## Hf3GeN (space group Cmcm), Ni interstitial
PBEsol results
binding energy of an extra nickel atom to the host lattice: -2.99 eV
relaxation volume of one Ni interstitial: 15.9 Å3
change in total magnetic moment of the cell on adding one Ni atom: 0.00 Bohr magnetons

## luzonite-type In3GaAs4 (space group P-43m), Ni interstitial
r²SCAN+rVV10 results
binding energy of an extra nickel atom to the host lattice: -1.48 eV
relaxation volume of one Ni interstitial: 8.5 Å3
change in total magnetic moment of the cell on adding one Ni atom: 0.00 Bohr magnetons